Computed values

Calculations on C4 Nb1 Ru5 (space group P4/mmm) with LAK yield a formation energy of 0.8 eV/atom.
With rev-vdW-DF2, we obtain for In1 Lu1 S3 (space group Cmc2<sub>1</sub>) a formation energy of -1.4 eV/atom.
With GGA-PBEsol, we obtain for Cd2 Ge3 (space group C2/m) a formation energy of 0.2 eV/atom.
With PET-OMAD-S (machine-learned potential), we obtain for Cu2 S1 Se3 Si1 Zn1 (space group Cm) (Cm configuration, 50% heteroatomic pairs) a formation energy of -0.4 eV/atom.
With HSE, we obtain for Cd1 Pb1 Sn1 Te3 (space group Imm2) (remark: doubtful: it includes the strain energy of another functional's geometry) a formation energy of -0.4 eV/atom.
Calculations on Co4 Fe1 Mn3 (space group Pmmm) with PET-OMat-S (machine-learned potential) yield a formation energy of -0.1 eV/atom.
With GGA-PBEsol, we obtain for Al4 Ir4 Mn2 Ni1 Pt1 Ti4 (space group I-42m) a formation energy of -0.8 eV/atom.
Calculations on C2 Hf1 Ti2 (space group P6<sub>3</sub>/mmc) with rSCAN (remark: doubtful: it includes the strain energy of another functional's geometry) yield a formation energy of -0.9 eV/atom.
With rev-vdW-DF2, we obtain for Se4 Te2 Ti2 Zr1 (space group P-3m1) a formation energy of -1.1 eV/atom.
Calculations on As2 Pb1 Si1 (space group I-42d) with PET-MAD-S 1.6 (machine-learned potential) yield a formation energy of 0.0 eV/atom.
With SevenNet-l3i5 (machine-learned potential), we obtain for As1 Rh4 Sb3 Ti4 (space group P-43m) a formation energy of -0.8 eV/atom.
With HSE, we obtain for ZnSnBi2 (space group I-42d) (remark: doubtful: it includes the strain energy of another functional's geometry) a formation energy of 0.0 eV/atom.
With PET-OMat-S (machine-learned potential), we obtain for Fe1 N1 (space group I4/mmm) a formation energy of 0.2 eV/atom.
With MACE-MPA-0 (machine-learned potential), we obtain for Ge2 Os2 Pu1 (space group I4/mmm) a formation energy of -0.3 eV/atom.
Calculations on ordered Mg<sub>0.5</sub>Zn<sub>0.5</sub>Se (space group I-42d) with GGA-PBEsol yield a formation energy of -0.9 eV/atom.
Calculations on Hg2 Mg1 Pb2 Te5 (space group Imm2) with SCAN (remark: doubtful: it includes the strain energy of another functional's geometry) yield a formation energy of -0.3 eV/atom.
Calculations on As2 Ba2 Bi2 Ca1 Cd2 Mg1 (space group Cm) with r²SCAN yield a formation energy of -0.9 eV/atom.
With vdW-DF2, we obtain for Cr5 W2 (space group I4/mmm) a formation energy of 0.1 eV/atom.
Calculations on HfPdAuAl (space group F-43m) with MS-PBEl yield a formation energy of -0.8 eV/atom.
Calculations on Ga5Sb2AsSe3 (space group Pmm2) with r2SCAN+SOC (remark: doubtful: it includes the strain energy of another functional's geometry) yield a formation energy of -0.5 eV/atom.
With r²SCAN, we obtain for Mn1 Mo3 V4 (space group P4/mmm) a formation energy of -0.1 eV/atom.
Calculations on I3 In1 Pb1 (space group Cmcm) with DFT-LDA (remark: doubtful: it includes the strain energy of another functional's geometry) yield a formation energy of -0.8 eV/atom.
With rev-vdW-DF2, we obtain for CO2 (space group P42/mnm) (started as P41212) a formation energy of -1.4 eV/atom.
Calculations on NaBa3Ta2O9 (space group P-3m1) with DFT-LDA (remark: doubtful: it includes the strain energy of another functional's geometry) yield a formation energy of -3.2 eV/atom.
With GGA-PBEsol, we obtain for Al1 Co4 Ga1 Zr4 (space group C2/m) a formation energy of -0.5 eV/atom.
Calculations on La1 Na1 O6 Sn2 (space group P4/mmm) with SevenNet-l3i5+D3(BJ) (machine-learned potential) yield a formation energy of -2.2 eV/atom.
With BLYP, we obtain for Mg1 Pb2 S4 Zn1 (space group Pmmm) (remark: doubtful: it includes the strain energy of another functional's geometry) a formation energy of -0.6 eV/atom.
Calculations on In2Al2As3Sb (space group R3m) with DFT-LDA (remark: doubtful: it includes the strain energy of another functional's geometry) yield a formation energy of -0.2 eV/atom.
With GGA-PBEsol, we obtain for In2 Ni5 Sc1 (space group I4/mmm) a formation energy of -0.2 eV/atom.
Calculations on Pt2 Ru1 Si4 W2 (space group P3m1) with DFT-LDA yield a formation energy of -0.2 eV/atom.
With r²SCAN, we obtain for Bi2 Cs2 Pt1 (space group Cmcm) a formation energy of -0.5 eV/atom.
With HSE, we obtain for Ni3 Ru1 Y4 (space group I4/mmm) a formation energy of -0.4 eV/atom.